First-principles data

monoclinic HfO2(001) between Ti3AlC(001) electrodes, Al atom (bonded to 1 F at 1.90 Å and 8 Ti at 2.65 to 3.16 Å; bonded to the added F; 4.1 Å into the electrode from the electrode's outer plane) at interstitial F (4.1 Å into the electrode from the electrode's outer plane) in a stack
functional: LAK ΔSCF on r²SCAN geometries
remark: atoms' shifts narrowly missed their lab check; one small model of the interface; the stack's own moments are left out
core-level Al 2p binding energy (from the Fermi level, calibrated to one measured line): 72.84 eV

orthorhombic Hf0.5Zr0.5O2(100) on amorphous SiO2, added Al atom (bonded to 5 O at 1.81 to 1.88 Å; 2.0 Å into the orthorhombic Hf0.5Zr0.5O2 from the interface) at an O vacancy with 2 Al in place of Zr and Hf beside it (charge -2; 0.8 Å into the orthorhombic Hf0.5Zr0.5O2 from the interface) in a stack
functional: PBEsol ΔSCF on HSE06 geometries
remark: atoms' shifts narrowly missed their lab check; one small model of the interface; the alloy is an ordered stand-in; includes a wider rearrangement of the stack; atoms move off their sites
core-level Al 2p binding energy (from the valence band maximum of orthorhombic Hf0.5Zr0.5O2, calibrated to one measured line): 72.36 eV

all-amorphous HfO2-on-In2O3 stack, added Al atom (bonded to 5 O at 1.80 to 2.05 Å; 3.1 Å into the amorphous In2O3 from the interface) at Al on In's site with added H (charge +1; 3.5 Å into the amorphous In2O3 from the interface) in a stack
functional: r²SCAN ΔSCF on HSE06 geometries
remark: atoms' shifts narrowly missed their lab check; one small model of the interface; includes a wider rearrangement of the stack
core-level Al 2p binding energy (from the valence band maximum of amorphous In2O3, calibrated to one measured line): 72.33 eV

amorphous Al2O3 between TaN(001) electrodes, mean line of the regular Al atoms 3 to 5.5 Å from the metal in the amorphous Al2O3 in a stack
functional: r²SCAN ΔSCF
remark: one small model of the interface; the stack has a lower, rebuilt form; the oxide's binding energies are probably too high
core-level Al 2p binding energy (from the Fermi level, calibrated to one measured line): 76.15 eV

amorphous Al2O3 between W(110) electrodes with 6.2 more O per nm², Al atom (bonded to 5 O at 1.81 to 1.95 Å; bonded to the added O; 3.0 Å into the amorphous Al2O3 from the electrode's outer plane) at interstitial O (1.3 Å outside the electrode's outer plane) in a stack
functional: r²SCAN ΔSCF
remark: atoms' shifts narrowly missed their lab check; one small model of the interface; the stack has a lower, rebuilt form; the oxide's binding energies are probably too high
core-level Al 2p binding energy (from the Fermi level, calibrated to one measured line): 75.46 eV

all-amorphous HfO2-on-InGa3Zn2O8 stack, added Al atom (bonded to 5 O at 1.80 to 1.94 Å; 1.2 Å into the amorphous InGa3Zn2O8 from the interface) at Al on Ga's site with added H (charge +1; 1.4 Å into the amorphous InGa3Zn2O8 from the interface) in a stack
functional: PBEsol ΔSCF on HSE06 geometries
remark: atoms' shifts narrowly missed their lab check; one small model of the interface
core-level Al 2p binding energy (from the valence band maximum of amorphous InGa3Zn2O8, calibrated to one measured line): 72.81 eV